Calculated properties

AuSn (P63/mmc), NiAs-type crystal, [2-1-10] shear loading on (0001), cell otherwise free to relax by r2SCAN (remark: not checked against measurements; approximate; only a few wavevectors were tested) => true stress at the onset of the first instability (elastic) 3.34 GPa, shear strain (engineering) at the first loss of stability 15.0 %
isolated Sb adatom at the A step of stepped Cu(111) (square microfacet) by transition-state theory on RPBE with r2SCAN+rVV10's prefactor (remark: the same calculation in r2SCAN+rVV10 missed its lab check on barriers) => hopping rate per path for step descent at 25 °C 120 s⁻¹, hopping rate per path for step descent at 100 °C 12000 s⁻¹, hopping rate per path for step descent at 250 °C 2.5e+06 s⁻¹, hopping rate per path for step descent at 400 °C 4.7e+07 s⁻¹
AlN(0001) with 3/4 ML of F (1 ML = one per top-layer Al atom), Si atom (in ClH2Si; bonded to 2 H and Cl, and to F of the surface) of reacted SiH2Cl2 (split into ClH2Si (on Al and F) and Cl (on Al)), adsorbate coverage of 1.00 per nm² by r2SCAN ΔSCF on r2SCAN+rVV10 geometries (remark: its lab check passed, but had no case like this; the slab has an unscreened polarization field; the slab's own field lowers the top's lines by roughly 0.55 eV against the substrate's; other products may be lower) => EB(Si 2p3/2) (adsorbate-free surface E_vac = 0, calibrated to one experimental line) 109.82 eV
the reaction Si2H6* → SiH3SiH2* + H* on Si-terminated tetragonal WSi2(112) precovered with 4.8 CH3 per nm², 1.24 nm² cell by RPBE//rev-vdW-DF2 (remark: the layer rearranges into a higher form than its reference, and a lower one may exist) => activation energy of the reverse reaction from the separately adsorbed products 0.34 eV
NiCp2 adsorbed on bare Mo(110), coverage 0.89 × 10¹⁴ cm⁻², molecular state by r2SCAN+rVV10 (remark: partly dissociated, with a bond stretched by over 18%; at best metastable, as a reacted form is lower in r2SCAN+rVV10) => surface deformation energy 0.55 eV, ΔE_def of the adsorbate 6.80 eV, interaction energy between the distorted adsorbate and distorted surface -12.51 eV
amorphous GeSe, reaction Ge-Se + H2O → Ge-OH + H-Se of one molecule with one Ge-Se bond, at one 2.47 Å bond picked as typical, with the attacked Ge bonded to 2 Se and 2 Ge, and the leaving Se to 3 Ge at angles of 111° and 116° to the bond by r2SCAN+rVV10 (remark: barely checked against measurements; a learned potential made the glass; probably about 0.2 eV too low, to judge by coupled cluster on molecules) => TS energy (relative to the isolated molecule and bare glass) 1.49 eV, activation barrier ΔE‡ referenced to the molecule's most stable precursor state at the bond 1.68 eV
reaction CH3C(CH2)CH2* → tmm* + H* on Al/Cu-terminated η2-CuAl(001) (axes b < c < a), tmm: trimethylenemethane by r2SCAN+rVV10//rev-vdW-DF2 (remark: not checked against measurements) => reaction energy for separately adsorbed reactants and products -0.19 eV
In-Ga-Zn oxide (amorphous, 4:1:1 metal atomic ratio), H atom (neighbours Zn at 1.64 Å (which has 4 O), In at 1.86 Å (4 O); nearest O at 2.44 and 2.53 Å) at interstitial H (charge -1; as H on metal; nearest metals Zn at 1.6 Å, In at 1.9 Å, Ga at 2.8 Å, In at 2.9 Å and Ga at 3.0 Å) by r2SCAN (remark: such values missed their lab check, which had only other elements; a learned potential made the glass; usually not the lowest form at this charge; includes a lasting rearrangement of the glass) => C_Q(²H) 0.051 MHz, quadrupole asymmetry parameter η 0.77
Pt (Fm-3m), Zn_Pt-V_Pt pair, at the energy minimum of the migration path by PBEsol (remark: a rival form or path lies close; this method missed its lab check) => relaxation volume ΔV_rel -8.5 Å3
zircon-type HfO4Si, Cu_Hf defect, M_tot = 3 μ_B at q = 0, M_tot = 2 μ_B at q = -1 by HISS (remark: the same atoms are lower as another defect; the spin is unsure; a lower electronic state was found; such values missed their lab check) => E_rel (q = 0, from the q = -1 geometry) 1.20 eV, S (q = 0, from the q = -1 geometry) 30, effective phonon frequency ħΩ for charge state 0 in the 0/-1 configuration coordinate diagram 33 meV, E_rel (q = -1, from the q = 0 geometry) 1.51 eV, S (q = -1, from the q = 0 geometry) 34, effective phonon frequency ħΩ for charge state -1 in the 0/-1 configuration coordinate diagram 39 meV
elementary step COOH* → CO2* + H* on CO-covered Rh(211) with 5.6 preadsorbed CO per nm², cell cross-section 1.07 nm^2 by harmonic transition-state theory on RPBE//rev-vdW-DF2 (remark: the barrier may be too high, as the path starts above the reactants' lowest state) => lg(k_fwd/s⁻¹) at 200 °C 2.8, lg(k_fwd/s⁻¹) at 300 °C 4.6, lg(k_fwd/s⁻¹) at 400 °C 5.9, log10 of the reverse rate coefficient in s⁻¹ per surface site at 300 °C, for unit coverages of the reacting species -1.4
cubic SrTiO3 (Pm-3m) doped with H on 1.23% of the O sites (6.2×10²⁰ cm⁻³), periodically doped with neutral impurities, r2SCAN cell parameters from before doping by r2SCAN (remark: not checked against measurements) => average linear lattice strain if the cell were allowed to relax 0.011 %, relative change in lattice parameter per unit dopant concentration 0.18 Å3, calculated lattice-strain contribution to the doping-induced band gap change -0.001 eV
the gas-phase protolysis SiH2Cl2 + CH3C(O)OH → SiHCl2OC(CH3)(O) + H2 by ωB97X-D3(BJ) => activation entropy ΔS‡ at 298 K and 1 bar for the singlet pathway from isolated reactants -172.3 J/(mol K), zero-point energy correction to the activation enthalpy from separated reactants (singlet pathway) -3.6 kJ mol⁻¹
SiH3Cl* → SiH3* + Cl* on Br-precovered, Si-terminated TaSi2(10-12) (7.9 Br/nm²), cell cross-section 1.53 nm^2 by optB88-vdW//rev-vdW-DF2 (remark: the same calculation in rev-vdW-DF2 missed its lab check on clean surfaces' barriers; the layer has a lower arrangement that the search missed; the surface itself rearranges; the layer rearranges into a higher form than its reference, and a lower one may exist; may include a further rebuilding of the surface; it binds differently on the clean surface) => ΔETS relative to the clean surface (gas-phase reference for both) 2.26 eV
gaseous CrH2, name: chromium dihydride by G0W0@ωB97X-D3(BJ)//ωB97X-D3(BJ) (remark: not checked against measurements) => negative of the energy of occupied level 7 relative to vacuum, counted from the highest, degenerate levels grouped 11.2 eV
Ge diffusion along the Σ5(210)[001] STGB in fcc Ir by RPBE (remark: the same calculation in r2SCAN missed its lab check) => energy change on segregation from the lowest-energy site in bulk Ir (negative if energetically favourable) -1.15 eV
orthorhombic Sb2Se3 (Pnma), interstitial H by DD-RSH-CAM => shortest H–Se bond length, q = +1 1.49 Å, shortest H–Sb bond length, q = -1 1.74 Å
CH3CHCHC(CH3)O* on Al-terminated NiAl(100) by rev-vdW-DF2 => closest C(ads)–Al(surf) contact 2.04 Å, closest O(ads)–Al(surf) contact 1.82 Å, d_max(C-C) within the adsorbate 1.53 Å, length of the C–O bond in the adsorbed state 1.33 Å
α-Al2O3, Y_Al-V_O pair, charge -1, spin 1/2, about C1 symmetry, nucleus: Y with 7 O at 2.12 to 2.99 Å, part of the defect and with the most spin by DD-PBE0 on HSE06 geometries => Voronoi spin population of the atom 0.364 electrons
SiMe3(NMe2) adsorbed on fluorinated bixbyite In2O3(111), with 10.1 F per nm², coverage 0.56 × 10¹⁴ cm⁻², molecular state by r2SCAN+rVV10 (remark: one of several forms of this termination) => adsorbate net charge from Bader analysis 0.24 e, adsorption-induced vacuum level shift -0.87 eV
amorphous In-Ga oxide (In:Ga = 1:2), Ga atom (with a share of the trapped electrons; neighbours O at 1.86, 1.89 and 1.91 Å; nearest metal Ga at 2.67 Å; 1.63 Å from the defect) at an O vacancy (charge 0; the missing O was bonded to 3 Ga; nearest metals Ga at 1.6 Å, Ga at 1.7 Å, Ga at 2.3 Å, Ga at 2.9 Å and Ga at 3.1 Å) by r2SCAN (remark: not checked against measurements; a learned potential made the glass; with the core hole its sign may differ) => Ga 1s binding energy shift in the initial-state approximation, relative to the Ga mean in the pristine film 0.20 eV, defect-induced initial-state shift in the Ga 1s binding energy of the same atom 0.05 eV
bare Al(111) surface, band of the C-C stretch of CH bonded to two C (mixed with the bend of CH bonded to Al and two C; bend of CH bonded to two C and Ru; the 4th highest in wavenumber of 4 such; one mode per cell) at the reacting site after the step RuCp2 → Ru(C5H5)* + C5H5*, supercell cross-section 1.1 nm² by r2SCAN+rVV10 (remark: the product may have lower forms) => average bond length for the stretching mode 1.420 Å, Cartesian interatomic force constant along the bond 27.6 eV/Å², fraction of the band's vibrational character from the assigned motion 26 %
CH3CH(CH3)CH3(a) → CH3C(CH3)CH3(a) + H(a) on RuAl(110)-Al/Ru by RPBE//rev-vdW-DF2 (remark: not checked against measurements) => reaction energy for separately adsorbed reactants and products 0.70 eV
hydrogen-passivated Ge(100)-2×1 surface with one hydrogen atom on each dimer atom, etch step (*Ge)Ge(OH)3 + HF(g) → *GeH + GeF(OH)3(g) (HF breaking the last Ge-Ge back bond; once the site has reacted with 2 H2O), supercell cross-section 1.28 nm² by HSE06-D3(BJ)//r2SCAN+rVV10 with a ωB97M-V cluster correction (remark: not checked against measurements) => energy change on adsorption of the intact reactant (negative if bound) -0.50 eV